Within r²SCAN+rVV10, the reaction O-H* + NbF5 → O-NbF4* + HF (first ligand exchange) on hydroxylated monoclinic HfO2(-111), with 2.3 terminal OH and 2.3 bridging OH per nm² (1.31 nm² cell) is found to have a length of the new Nb-O bond in the product of 1.80 Å.